| Crystal | Theory | Shortest distance across [Å] | Interface dipole [eV] |
|---|---|---|---|
| Nb (110)/CaCN2 (01-12) interface | r2SCAN+rVV10 | 2.23 | 2.77 |
| Ta (111)/GaGeTe (0001) interface | r2SCAN+rVV10 | 2.75 | -0.652 |